With DFT (r2SCAN), we obtain for ordered BiTa1.5Nb0.5Ge2Sb in I4mm (remark: doubtful: it includes the strain energy of another functional's geometry) an energy of mixing from BiNb2Ge2Sb and BiTa2Ge2Sb in the P4mm structure of -2.936 meV/atom.